Calculated properties

When the NbW2Mo3(010) surface in Cmmm (film thickness 9.5 Å) is calculated with GGA-PBEsol, the surface energy is 4.23 J/m2.

When Zr2AlSi2 in C2/c is calculated with optB88-vdW, the calculated band gap is 0.00 eV.

We ran HSE06 hybrid DFT on the Ag4CuAl3(110) surface in P2/m (film thickness 7.4 Å) and found that its density of states within about 0.2 eV of the Fermi level is 0.285 states/eV per atom.

We ran r2SCAN meta-GGA on a neutral aluminum vacancy defect (Vac(Al)) in TiTaAl2 in P4/mmm (32-site supercell) and found that its density of states within about 0.4 eV of the Fermi level is 0.603 states/eV per atom.

We ran optB88-vdW on neutral nitrogen in an interstitial position (N(i)) in HfPd9Bi2 in P4/mmm (pure-element reservoirs, 24-atom supercell) and found that its defect formation energy is 0.79 eV.

When Mn2Ga2Si in P-3m1 is calculated with rMS-RPBEl, the net moment is 0.88 μB/atom.

When the (110) surface of TlCuZrSe3 in Cmcm (3.7 Å film) is calculated with DFT-LDA, the electron affinity is 4.68 eV.

When neutral platinum on the rhodium site (Pt(Rh)) (next to 3 Ga, 1 Pt and 8 Rh) in Rh6PtGa in C2/m (pure-element reservoirs, 32-atom supercell) is calculated with r2SCAN meta-GGA, the defect formation energy is -0.03 eV.

When the Ga5P2AsSb2(010) surface in Imm2 (film thickness 8.1 Å) is calculated with SG4, the electron affinity is 3.99 eV.

When tungsten incorporated on the antimony sublattice (W(Sb)) (site 2 of 2) in hexagonal GST147 (1 of 16 replaced) is calculated with r2SCAN meta-GGA, the net spin moment of the cell is 3 μB and the largest spin moment on one atom is 1.993 μB.

When the Sc5Bi(010) surface in Cmmm (film thickness 20.9 Å) is calculated with WC, the work function is 2.74 eV.

We ran rVV10 on the Ni4Al(001) surface in I4/m (film thickness 7.1 Å) and found that its work function is 5.01 eV.

When Cl substituting for O in Ba2RuInO6 in Fm-3m (1 in 18) is calculated with r²SCAN+D3(BJ) (remark: not the ground state; doubtful: it includes the strain energy of another functional's geometry), the substitution energy is 2.28 eV.

We ran r2SCAN meta-GGA on a (110) film of TaNbWMo (~9 Å thick, outermost Mo replaced by Cu) and found that its density of states within about 0.2 eV of the Fermi level is 0.775 states/eV per atom.

When MoRuCoSi3 in R3m is calculated with HSEsol, the density of states within about 0.4 eV of the Fermi level is 0.254 states/eV per atom.

When Al substituting for Si (next to 6 Sc and 3 Zr) in ScZrSi in P31m (1 in 18) is calculated with PET-OMAD-S (machine-learned potential), the substitution energy is 1.74 eV.